Simulation summary

| Compound | Symmetry | System | Theory | Remark | Result |
|---|---|---|---|---|---|
| Si(100)-(2×1), with one H on each dimer atom | - | band of the bend of CH bonded to two C and Hf (mixed with the C-C stretch of CH bonded to two C and Hf; the 4th highest in wavenumber of 6 such; 2 modes per cell) at the reacting site after the step Si-H* + HfCp(NMe2)3 → Si-Hf(C5H5)(NMe2)2* + HNMe2, 1.2 nm² cell | DFT (PBEsol) | not checked against measurements; the product may have lower forms; rough, from few k-points | total in-plane IR intensity per cell (both components added) 39 km/mol |
| amorphous SiO2 with 4.1 OH groups/nm² | - | C atom (in C5H9N2, which has no bond to the surface; bonded to 3 H and N; one of 2 alike) of reacted 1,3-dimethylimidazol-2-ylidene (turned into C5H9N2 (with H from the slab, with no bond to the surface)), surface concentration Γ = 0.69 nm⁻² | HSE06 ΔSCF on r2SCAN+rVV10 geometries | not checked against measurements; one small patch, and a learned potential made the glass; the surface is metastable, as it has a lower form; other products may be lower | core-level C 1s binding-energy shift (relative to C bonded to 3 H and N in gaseous IMe) 0.48 eV |
| amorphous HfO2 with 6.7 OH/nm² | - | reaction O-H* + HfCl4 → O-HfCl3* + HCl at a full inhibitor layer of butylphosphonic acid (bound by BuPO3H2 + OH* → PC4H10O3* + H2O; 3.3 per nm²), less one molecule per cell,, supercell area 1.19 nm², p_gas = 10 Pa | transition-state theory on r2SCAN+rVV10 | not checked against measurements; an unconfirmed saddle; one patch of a glass that a learned potential made; with estimated vibrations | log10 of the net rate per site in s⁻¹ at 150 °C, ignoring competing reactions 4.2; log10 of the net rate per site in s⁻¹ at 250 °C, ignoring competing reactions 4.1; log10 of the net rate per site in s⁻¹ at 350 °C, ignoring competing reactions 4.1 |
| amorphous InGaZnO4 (a-InGaZnO4) | - | O atom (bonded to 2 In, 1 Ga and 1 Zn; 3.42 Å from the defect) at interstitial H (charge +1; as a hydroxyl; nearest metals Ga at 2.3 Å, In at 2.6 Å, Ga at 2.6 Å, Zn at 2.7 Å and Ga at 2.9 Å) | LAK on r2SCAN geometries | such values missed their lab check; a learned potential made the glass | ¹⁷O quadrupole coupling constant (C_Q) 1.89 MHz |
| bond scission of adsorbed RuF2 that gives RuF* and F* on ruthenium (0001) | - | - | harmonic transition-state theory on optB88-vdW//rev-vdW-DF2 | the same calculation in rev-vdW-DF2 missed its lab check on barriers | log10 of the forward rate coefficient in s⁻¹ at 200 °C 11.5; log10 of the forward rate coefficient in s⁻¹ at 300 °C 11.7; log10 of the forward rate coefficient in s⁻¹ at 400 °C 11.9; base-10 logarithm of the per-site reverse rate constant in s⁻¹ at 300 °C and unit coverages 7.9 |
| Ti2AlC | P63/mmc | O migration by the interstitial mechanism, in the fastest direction, within the (001) plane, under 1 bar each of H2O and H2, as if the solution stayed dilute and no compound formed | r2SCAN+rVV10 + harmonic transition-state theory on rescaled r2SCAN geometries and vibrations | not checked against measurements; one saddle of the network is mostly a move of host atoms, with an assumed prefactor; reaching this path from the most stable site may cost more; beyond the dilute limit, so only a formal value | log10 permeability in atoms/(m·s) at 100 °C 25.9; log10 permeability in atoms/(m·s) at 400 °C 23.5; log10 permeability in atoms/(m·s) at 800 °C 22.5 |